Computed values

Ta-Ru compound Ta5Ru in #123; HSEsol+SOC; theoretical Eg: 0.00 eV
Rh-Au-Zn compound RhAu2Zn3 in #123; HSE03; theoretical Eg: 0.00 eV